r2SCAN on r2SCAN+rVV10 geometries predicts that 2H-stacked MoSe₂ (P63/mmc) in which fluorine substitutes for 1% of the selenium atoms (impurity density 3.2×10²⁰ cm⁻³) (no SOC, bulk layered, periodic neutral dopants at the undoped r2SCAN+rVV10 lattice constants, m site) (remark: not checked against measurements; another form is close in energy, and other methods may prefer it) has a share of the conduction band edge on F of 0.7 % and a spin splitting of the conduction band edge (minority minus majority) of 0.000 eV. r2SCAN on r2SCAN+rVV10 geometries predicts that 2H-stacked MoSe₂ (P63/mmc) in which fluorine substitutes for 2.08% of the selenium atoms (impurity density 6.7×10²⁰ cm⁻³) (no SOC, bulk layered, periodic neutral dopants at the undoped r2SCAN+rVV10 lattice constants, m site) (remark: not checked against measurements; another form is close in energy, and other methods may prefer it) has a share of the conduction band edge on F of 0.9 % and a spin splitting of the conduction band edge (minority minus majority) of 0.006 eV.